First-principles data

According to r2SCAN+SOC, TiMnRhIr in F-43m has a spin magnetisation of 1.00 T. According to r2SCAN+SOC, Co21B6Sb2 in Fm-3m has a spin magnetisation of 1.00 T. According to r2SCAN+SOC, Ti2Fe3Ge in P63/mmc has a spin magnetisation of 0.60 T. According to r2SCAN+SOC, Ti2Mn3Si4 in Cmce has a spin magnetisation of 0.37 T. At the r2SCAN+SOC level, YNi4Pt in F-43m shows a spin magnetisation of 0.30 T. At the r2SCAN+SOC level, KGd(SeO4)2 in P-3m1 shows a spin magnetisation of 0.38 T. At the r2SCAN+SOC level, Fr2NaNiF6 in I4/mmm shows a spin magnetisation of 0.07 T. According to r2SCAN+SOC, HfZrFeNi in F-43m has a spin magnetisation of 0.23 T. According to r2SCAN+SOC, ScFe3Ge2 in P6_3/mmc has a spin magnetisation of 0.87 T. At the r2SCAN+SOC level, full-Heusler Co2VSi shows a spin magnetisation of 0.78 T. At the r2SCAN+SOC level, Co2HfGe in Fm-3m shows a spin magnetisation of 0.43 T. According to r2SCAN+SOC, TaFe in Pm-3m has a spin magnetisation of 0.40 T.